According to PBE+D3(BJ), AuGaBr4 (space group Cmmm) has an enthalpy of formation of -0.57 eV per atom.